crystal  case  functional  remark  result
thermal ALD of MoSi2 on Si-terminated hexagonal MoSi2(10-11) from Mo((CH3)3CN)2(N(CH3)2)2, then SiH4, then H2  doses: 10 Pa for 2 s then 100 Pa for 10 s then 100 Pa for 10 s, with 5 s purges  a mean-field microkinetic model on optB88-vdW//rev-vdW-DF2 (worse than guessing on published processes)  this model missed its lab check; growth from the precursor alone may be false; the model has no sink for the precursor's carbon, so any that stays limits growth; saturation is unsure, as dense layers rebuild the surface; no growth of MoSi2, with solid Si3N4 favoured; that may be false, as this functional puts deposition too far uphill; not yet steady; a gap in growth may be false, as a full layer can jam in the model  net Mo growth per cycle (300 °C) 0.011 atoms/nm²; net Si growth per cycle (300 °C) 0.022 atoms/nm²
Mo((CH3)3CN)2(N(CH3)2)2/Al(CH3)3 thermal ALD process for Mo on Mo(111)  doses: 10 Pa for 2 s then 100 Pa for 10 s, with 5 s purges  a mean-field microkinetic model on RPBE//rev-vdW-DF2 (worse than guessing on published processes)  this model missed its lab check; the model has no sink for the precursor's carbon, so any that stays limits growth; no growth of Mo, with solid C favoured; that may be false, as this functional puts deposition too far uphill; not yet steady  net Mo growth per cycle (400 °C) 0.00 atoms/nm²